Calculated properties

compound  space group  theory  result
monoclinic Zn2MgNaF8  C2/m, No. 12  r²SCAN  minimum Zn–F interatomic distance 1.91 Å; minimum Mg–F interatomic distance 1.97 Å; minimum Na–F interatomic distance 2.18 Å
rhombohedral Cu2Ti3SbP6O24  R3, No. 146  r²SCAN+U  minimum P–O interatomic distance 1.50 Å; minimum Ti–O interatomic distance 1.90 Å; minimum Sb–O interatomic distance 1.95 Å; minimum Cu–O interatomic distance 2.22 Å
hexagonal PdBaO3  P63mc, No. 186  r²SCAN  minimum Pd–O interatomic distance 2.01 Å; minimum Ba–O interatomic distance 2.79 Å
monoclinic GaIr2Ti8  C2/m, No. 12  r²SCAN  shortest Ti–Ti bond length 2.65 Å; minimum Ti–Ir interatomic distance 2.66 Å; minimum Ti–Ga interatomic distance 2.74 Å